Calculated properties

LaAgTi2O6 (P4/mmm), biaxial ε∥ = +2.4%, (001) plane by PBE → ΔE vs. the undeformed cell 11.90 meV per atom, mean in-plane stress σ∥ (positive = tensile) 6.466 GPa
glaserite-type K1.5Na0.5SeO4, [1-100] axis strained uniaxially by -3% by r2SCAN (remark: without LO-TO splitting) → highest Γ-point phonon frequency 931 1/cm
ordered CdSe0.4Te0.6 (I-4m2) by RPBE → formation energy per atom -0.52 eV atom⁻¹
Zr2Ni (I4/mcm), biaxial ε∥ = +1.2%, (001) plane by PET-OMat-S (machine-learned potential) → ΔE vs. the undeformed cell 2.904 meV per atom, mean in-plane stress σ∥ (positive = tensile) 2.147 GPa
CuInTe2 (R3m), biaxial ε∥ = +0.8%, (0001) plane by PBEsol → mean density of states in a window of roughly ±0.2 eV centred on EF 0.128 states/eV per atom, ΔE vs. the undeformed cell 0.945 meV per atom, mean in-plane stress σ∥ (positive = tensile) 0.763 GPa, mean carrier speed at the Fermi energy 3.980 10⁵ m/s
GaAlN2 (Pmn21) by PBEsol → average volume per atom 10.9 Å^3/atom
BaTi2HfO6 (P4/mmm) by r2SCAN → formation energy per atom -3.01 eV atom⁻¹
BaSrRuPbO6 (I-4) by MACE-MPA-0 (machine-learned potential) (remark: without LO-TO splitting) → highest Γ-point phonon frequency 483 1/cm
CsTlCl3 (Fm-3m) by r2SCAN → average volume per atom 34.7 Å^3/atom
VCl2I2 (Cmmm), at the lattice parameters of TaCl2I2 by rev-vdW-DF2 → largest on-site spin moment 1.089 Bohr magnetons
ZnSiO3 (Imm2), space group Cm before optimization by r2SCAN+rVV10 → computed minimum direct band gap 3.220 eV
GaAlNP (P3m1) by PBE → elastic constant C44 49.06 GPa
ordered Ga0.25Al0.75As0.75Sb0.25 (Pmm2) by MACE-MPA-0 (machine-learned potential) (remark: without LO-TO splitting) → highest Γ-point phonon frequency 330 1/cm
ordered Hf0.5Zr0.5SeTe (P-3m1), biaxial ε∥ = +3%, (0001) plane by LDA → mean density of states in a window of roughly ±0.2 eV centred on EF 0.268 states/eV per atom
ordered In0.5Ga0.25Al0.25Sb (Cm) by PET-MAD-S 1.6 (machine-learned potential) → K0 45 GPa
InGaZnO4 (R3m), biaxial ε∥ = -2%, (0001) plane by PBEsol → strain along the (0001) plane normal 1.912 %
TaSbCl (P3m1), under an applied pressure of 4 GPa by PBE+D3(BJ) → dilatation ΔV/V -6.231 %
NbW3C2N2 (Pmm2) by PET-MAD-S 1.6 (machine-learned potential) → average volume per atom 10.5 Å^3/atom
cubic SrSnO3 (Pm-3m), [001] axis strained uniaxially by -2% by PBE → lowest ω_opt(Γ) (< 0 if imaginary) 51.33 1/cm, ε∞ (isotropic average) 4.347, long-wavelength index of refraction (isotropic average) 2.085
VSnSe4 (P3m1) by r2SCAN+rVV10 → mean density of states in a window of roughly ±0.2 eV centred on EF 0.431 states/eV per atom, spin polarization near the Fermi level 71.66 %, largest on-site spin moment 1.505 Bohr magnetons
AlAs by LDA → K0 76 GPa; vs experiment: bulk modulus 77 GPa (zincblende)
Mg6SeTe5 (Cmmm), biaxial ε∥ = +0.8%, (001) plane by PBEsol (remark: without LO-TO splitting) → highest Γ-point phonon frequency 210 1/cm
YScAlN3 (I4mm) by PBE → computed minimum direct band gap 0.597 eV
YIn2GaO6 (R3) by PBE (remark: doubtful) → harmonic average of the effective mass of holes over crystal directions 2.901 m₀
BiAlO3 (R32) by HSE06@PBE → computed band-gap energy 2.14 eV
cubic perovskite BaNbO3 (Pm-3m), sheared by +3% between the [110] and [001] axes by MACE-MPA-0 (machine-learned potential) → ΔE vs. the undeformed cell 2.310 meV per atom, shear stress 1.737 GPa
Al3As2Sb (P3m1), +0.5% biaxial strain in the (0001) plane by PBEsol → effective mass of electrons 0.19 m₀
ZrSnSe4, isolated sheet, +2.4% in-plane uniaxial strain perpendicular to the shortest lattice vector by PBEsol → work function φ 5.98 eV
SnCSi2O8 (P3m1) by PBE (remark: doubtful) → harmonic average of the effective mass of holes over crystal directions 2.065 m₀
Cr2PI (Pmn21) by WC (remark: doubtful: it includes the strain energy of another functional's geometry) → formation energy per atom 0.00 eV atom⁻¹
CoNi3Si8 (Pm-3m) by GFN1-xTB (tight binding) → average volume per atom 14.5 Å^3/atom
MgGeAs2 (I-42d), on the lattice of CdGeAs2 by r2SCAN → computed band-gap energy 1.05 eV